First-principles data

compound & symmetry & system & functional & remark & ⁸⁹Y Fermi contact coupling a$_{iso}$ [MHz] & anisotropic ⁸⁹Y hyperfine parameter b (A∥ = a + 2b) [MHz] \\
\hline
α-Al2O3 & R-3c & N on O's site next to Y on Al's site, charge 0, spin 1/2, about C1 symmetry, nucleus: Y with 5 O at 2.06 to 2.28 Å and 1 N at 2.31 Å, part of the defect, 2.31 Å from the atom with the most spin & r2SCAN on HSE06 geometries & the isotropic part lacks core polarization & -29.9 & -7.59 \\
monoclinic HfO$_{2}$ & - & $\mathrm{Y_{Hf}}$–$\mathrm{H_{i}}$ center, charge -1, spin 1/2, about C1 symmetry, nucleus: Y with 7 O at 2.15 to 2.35 Å and 1 H at 2.73 Å, part of the defect, 4.23 Å from the atom with the most spin & DD-PBE0 on HSE06 geometries & hardly checked against measurements for such a metal; this charge is never the stable one; the isotropic part lacks core polarization & 0.00 & -0.03 \\
cubic Y$_{2}$O$_{3}$ & - & $\mathrm{F_{O}}$–$\mathrm{Zr_{Y}}$ center, charge -1, spin 1/2, on the Y site with 6 O at a mean 2.28 Å, about C1 symmetry, nucleus: Y with 5 O at 2.22 to 2.35 Å and 1 F at 2.31 Å, with the most spin & DD-PBE0 on HSE06 geometries & hardly checked against measurements for such a metal; the orbital term is left out, and may be large; the isotropic part lacks core polarization & -53.3 & -2.99 \\
α-quartz GeO2 & P3121 & N on O's site next to Y on Ge's site, charge +1, spin 1/2, about C1 symmetry, nucleus: Y with 5 O at 2.05 to 2.81 Å and 1 N at 2.37 Å, part of the defect, 2.37 Å from the atom with the most spin & PBEsol on HSE06 geometries & a lower, rearranged state exists; the isotropic part lacks core polarization & 5.33 & -0.85 \\
HfZrO4 & Pc & N on O's site next to Y on Zr's site, polar orthorhombic phase, Hf and Zr in alternate (001) planes, charge +1, spin 1/2, on the O site with 2 Hf and 1 Zr at a mean 2.11 Å, about C1 symmetry, nucleus: Y with 7 O at 2.15 to 3.02 Å and 1 N at 2.62 Å, part of the defect, 2.62 Å from the atom with the most spin & DD-PBE0 on HSE06 geometries & the isotropic part lacks core polarization & -15.8 & -2.90 \\